Within DFT (r2SCAN), monoclinic PbCuP₂O₇ (space group P2₁/c) is found to have an electron effective mass for density of states calculations of 18 m_0, an effective density of states in the conduction band at room temperature of 1.9e+21 per cm³, an E(next same-spin CB) − E(lowest CB) of 0.03 eV, a hole effective mass of 9.0 m_0, a mdh* of 9.2 m_0 and a NV (300 K) of 7e+20 per cm³. triclinic CuGeO₃ (copper metagermanate) (space group P1̄) was studied in DFT (r2SCAN), where its electron effective mass for density of states calculations equals 6.5 m_0, its effective density of states in the conduction band at room temperature equals 4.2e+20 per cm³, its E(next same-spin CB) − E(lowest CB) equals 0.00 eV, its hole effective mass equals 19 m_0, its mdh* equals 14 m_0 and its NV (300 K) equals 1.3e+21 per cm³. tetragonal Sr₂CaWO₆ was studied in DFT (r2SCAN), where its electron effective mass for density of states calculations equals 2.1 m_0, its effective density of states in the conduction band at room temperature equals 7.9e+19 per cm³, its CB1–CB2 separation equals 0.62 eV, its hole effective mass equals 4.7 m_0, its mdh* equals 16 m_0 and its NV (300 K) equals 1.6e+21 per cm³. Within DFT (r2SCAN), trigonal ZnSnTeO₆ (space group P3̄1c) is found to have an electron effective mass for density of states calculations of 0.23 m_0, an effective density of states in the conduction band at room temperature of 2.8e+18 per cm³, a CB1–CB2 separation of 2.69 eV, a hole effective mass of 2.6 m_0, a mdh* of 4.9 m_0 and a NV (300 K) of 2.7e+20 per cm³. Within DFT (r2SCAN), monoclinic Y₂WO₄(TeO₃)₂ (space group C2/c) is found to have an electron effective mass for density of states calculations of 9.9 m_0, an effective density of states in the conduction band at room temperature of 7.8e+20 per cm³, a CB1–CB2 separation of 0.00 eV, a hole effective mass of 2.2 m_0, a mdh* of 4.3 m_0 and a NV (300 K) of 2.2e+20 per cm³. monoclinic K₂InNpCl₆ (space group C2/m) was studied in r2SCAN+rVV10, where its electron effective mass for density of states calculations equals 15 m_0, its effective density of states in the conduction band at room temperature equals 1.5e+21 per cm³, its E(next same-spin CB) − E(lowest CB) equals 0.05 eV, its energy distance to the bottom of the conduction band of opposite spin equals 0.76 eV, its hole effective mass equals 15 m_0 and its mdh* equals 12 m_0. Within DFT (r2SCAN), Sm2Bi2Ti3O12 (space group I4/mmm) is found to have an electron effective mass for density of states calculations of 1.1 m_0, an effective density of states in the conduction band at room temperature of 3e+19 per cm³, a CB1–CB2 separation of 0.07 eV, a hole effective mass of 2.3 m_0, a mdh* of 3.6 m_0 and a NV (300 K) of 1.7e+20 per cm³. rhombohedral Cs₄NpPu₃Se₈ (space group R3̄m) was studied in r2SCAN+rVV10, where its electron effective mass for density of states calculations equals 12 m_0, its effective density of states in the conduction band at room temperature equals 1e+21 per cm³, its E(next same-spin CB) − E(lowest CB) equals 0.00 eV, its hole effective mass equals 6.8 m_0, its mdh* equals 6.6 m_0 and its NV (300 K) equals 4.2e+20 per cm³. Within DFT (r2SCAN), Rb2Zn2O3 (space group C2/m) is found to have an electron effective mass for density of states calculations of 0.33 m_0, an effective density of states in the conduction band at room temperature of 4.8e+18 per cm³, a CB1–CB2 separation of 2.93 eV, a hole effective mass of 2.3 m_0, a mdh* of 4.0 m_0 and a NV (300 K) of 2e+20 per cm³. Within DFT (r2SCAN), Sc3RhO6 (space group R-3) is found to have an electron effective mass for density of states calculations of 6.7 m_0, an effective density of states in the conduction band at room temperature of 4.3e+20 per cm³, a CB1–CB2 separation of 0.00 eV, a hole effective mass of 3.7 m_0, a mdh* of 7.6 m_0 and a NV (300 K) of 5.3e+20 per cm³. trigonal CsTbCdCl₆ (space group P312) was studied in r2SCAN+rVV10, where its electron effective mass for density of states calculations equals 0.83 m_0, its effective density of states in the conduction band at room temperature equals 1.9e+19 per cm³, its CB1–CB2 separation equals 1.09 eV, its hole effective mass equals 11 m_0, its mdh* equals 14 m_0 and its NV (300 K) equals 1.3e+21 per cm³. Within DFT (r2SCAN), Na6Pb3P4S16 (space group R3m) is found to have an electron effective mass for density of states calculations of 3.6 m_0, an effective density of states in the conduction band at room temperature of 1.7e+20 per cm³, a CB1–CB2 separation of 0.13 eV, a hole effective mass of 1.7 m_0, a mdh* of 3.4 m_0 and a NV (300 K) of 1.6e+20 per cm³. triclinic Na₂InVCl₆ (space group P1) was studied in r2SCAN+U+rVV10, where its electron effective mass for density of states calculations equals 4.4 m_0, its effective density of states in the conduction band at room temperature equals 2.3e+20 per cm³, its E(next same-spin CB) − E(lowest CB) equals 1.36 eV, its energy distance to the bottom of the conduction band of opposite spin equals 1.28 eV, its hole effective mass equals 2.8 m_0 and its mdh* equals 3.0 m_0. monoclinic K₂Cd₂TeSe₂ (space group C2/m) was studied in r2SCAN+rVV10, where its electron effective mass for density of states calculations equals 0.23 m_0, its effective density of states in the conduction band at room temperature equals 2.7e+18 per cm³, its CB1–CB2 separation equals 1.61 eV, its hole effective mass equals 0.82 m_0, its mdh* equals 2.4 m_0 and its NV (300 K) equals 9.3e+19 per cm³. Within DFT (r2SCAN), monoclinic Tl₂TiTe₃O₁₂ (space group C2) is found to have an electron effective mass for density of states calculations of 0.65 m_0, an effective density of states in the conduction band at room temperature of 1.3e+19 per cm³, a CB1–CB2 separation of 1.62 eV, a hole effective mass of 3.3 m_0, a mdh* of 9.0 m_0 and a NV (300 K) of 6.8e+20 per cm³. monoclinic BaLa₃Mn₄O₁₀ (space group Cc) was studied in r2SCAN+U, where its electron effective mass for density of states calculations equals 4.2 m_0, its effective density of states in the conduction band at room temperature equals 2.2e+20 per cm³, its E(next same-spin CB) − E(lowest CB) equals 0.00 eV, its hole effective mass equals 0.49 m_0, its mdh* equals 1.2 m_0 and its NV (300 K) equals 3.3e+19 per cm³. Within DFT (r2SCAN), cubic MgZn₇Se₈ (space group F4̄3m) is found to have an electron effective mass for density of states calculations of 0.14 m_0, an effective density of states in the conduction band at room temperature of 1.3e+18 per cm³, a CB1–CB2 separation of 1.06 eV, a hole effective mass of 0.71 m_0, a mdh* of 2.2 m_0 and a NV (300 K) of 7.9e+19 per cm³. rhombohedral BiZn₂ScO₆ (space group R3) was studied in DFT (r2SCAN), where its electron effective mass for density of states calculations equals 0.37 m_0, its effective density of states in the conduction band at room temperature equals 5.7e+18 per cm³, its CB1–CB2 separation equals 3.51 eV, its hole effective mass equals 4.3 m_0, its mdh* equals 9.2 m_0 and its NV (300 K) equals 7e+20 per cm³. Within r2SCAN+rVV10, orthorhombic HgCdSe₂ (space group Pmn2₁) is found to have an electron effective mass for density of states calculations of 0.022 m_0, an effective density of states in the conduction band at room temperature of 8.4e+16 per cm³, a CB1–CB2 separation of 2.78 eV, a hole effective mass of 0.67 m_0, a mdh* of 1.2 m_0 and a NV (300 K) of 3.4e+19 per cm³. triclinic Rb₂PbRhCl₈ (space group P1̄) was studied in r2SCAN+rVV10, where its electron effective mass for density of states calculations equals 6.0 m_0, its effective density of states in the conduction band at room temperature equals 3.7e+20 per cm³, its E(next same-spin CB) − E(lowest CB) equals 1.27 eV, its hole effective mass equals 2.8 m_0, its mdh* equals 3.8 m_0 and its NV (300 K) equals 1.8e+20 per cm³. triclinic C₁₄H₁₆N₄S₂Si (space group P1̄) was studied in r2SCAN+rVV10, where its electron effective mass for density of states calculations equals 4.0 m_0, its effective density of states in the conduction band at room temperature equals 2e+20 per cm³, its CB1–CB2 separation equals 0.26 eV, its hole effective mass equals 16 m_0, its mdh* equals 8.7 m_0 and its NV (300 K) equals 6.4e+20 per cm³. tetragonal Ba₃In₂O₅Cl₂ (space group I4/mmm) was studied in DFT (r2SCAN), where its electron effective mass for density of states calculations equals 0.36 m_0, its effective density of states in the conduction band at room temperature equals 5.5e+18 per cm³, its CB1–CB2 separation equals 0.97 eV, its hole effective mass equals 0.85 m_0, its mdh* equals 2.4 m_0 and its NV (300 K) equals 9.2e+19 per cm³. Within r2SCAN+rVV10, monoclinic Cs₂CaCd₂Se₄ (space group C2/m) is found to have an electron effective mass for density of states calculations of 0.26 m_0, an effective density of states in the conduction band at room temperature of 3.3e+18 per cm³, a CB1–CB2 separation of 0.82 eV, a hole effective mass of 0.99 m_0, a mdh* of 1.6 m_0 and a NV (300 K) of 4.8e+19 per cm³. monoclinic C₆H₅FN₂O₂ (space group P2₁/c) was studied in r2SCAN+rVV10, where its electron effective mass for density of states calculations equals 4.7 m_0, its effective density of states in the conduction band at room temperature equals 2.5e+20 per cm³, its CB1–CB2 separation equals 0.00 eV, its hole effective mass equals 4.1 m_0, its mdh* equals 9.5 m_0 and its NV (300 K) equals 7.3e+20 per cm³. Within r2SCAN+rVV10, monoclinic C₂H₆P₂S₆ (space group P2₁/c) is found to have an electron effective mass for density of states calculations of 1.3 m_0, an effective density of states in the conduction band at room temperature of 3.7e+19 per cm³, a CB1–CB2 separation of 0.39 eV, a hole effective mass of 1.7 m_0, a mdh* of 4.2 m_0 and a NV (300 K) of 2.2e+20 per cm³. Within r2SCAN+U, monoclinic V₃O₄F₂ (space group P2₁) is found to have an electron effective mass for density of states calculations of 12 m_0, an effective density of states in the conduction band at room temperature of 1.1e+21 per cm³, an E(next same-spin CB) − E(lowest CB) of 0.00 eV, an energy distance to the bottom of the conduction band of opposite spin of 1.24 eV, a hole effective mass of 8.2 m_0 and a mdh* of 7.6 m_0. triclinic C₁₅H₁₂N₄O₂ (space group P1̄) was studied in r2SCAN+rVV10, where its electron effective mass for density of states calculations equals 8.6 m_0, its effective density of states in the conduction band at room temperature equals 6.4e+20 per cm³, its CB1–CB2 separation equals 0.07 eV, its hole effective mass equals 14 m_0, its mdh* equals 10 m_0 and its NV (300 K) equals 8.5e+20 per cm³. Within r2SCAN+rVV10, monoclinic Cs₂Pm₂ZrSe₆ (space group C2/m) is found to have an electron effective mass for density of states calculations of 0.86 m_0, an effective density of states in the conduction band at room temperature of 2e+19 per cm³, a CB1–CB2 separation of 0.26 eV, a hole effective mass of 0.74 m_0, a mdh* of 1.6 m_0 and a NV (300 K) of 5.1e+19 per cm³. InGaCrF6 (space group C2) was studied in r2SCAN+U, where its electron effective mass for density of states calculations equals 2.6 m_0, its effective density of states in the conduction band at room temperature equals 1e+20 per cm³, its E(next same-spin CB) − E(lowest CB) equals 0.54 eV, its energy distance to the bottom of the conduction band of opposite spin equals 0.32 eV, its hole effective mass equals 26 m_0 and its mdh* equals 13 m_0. orthorhombic Ca₂LaVN₄ (space group Pmn2₁) was studied in DFT (r2SCAN), where its electron effective mass for density of states calculations equals 1.4 m_0, its effective density of states in the conduction band at room temperature equals 4e+19 per cm³, its CB1–CB2 separation equals 0.28 eV, its hole effective mass equals 1.9 m_0, its mdh* equals 2.3 m_0 and its NV (300 K) equals 8.8e+19 per cm³. MgGe(PO4)2 (space group C2/m) was studied in DFT (r2SCAN), where its electron effective mass for density of states calculations equals 0.60 m_0, its effective density of states in the conduction band at room temperature equals 1.2e+19 per cm³, its CB1–CB2 separation equals 3.40 eV, its hole effective mass equals 2.2 m_0, its mdh* equals 3.7 m_0 and its NV (300 K) equals 1.8e+20 per cm³. Within r2SCAN+rVV10, monoclinic Na₃LaY₂Se₆ (space group C2/m) is found to have an electron effective mass for density of states calculations of 1.3 m_0, an effective density of states in the conduction band at room temperature of 3.8e+19 per cm³, a CB1–CB2 separation of 0.32 eV, a hole effective mass of 1.2 m_0, a mdh* of 3.0 m_0 and a NV (300 K) of 1.3e+20 per cm³.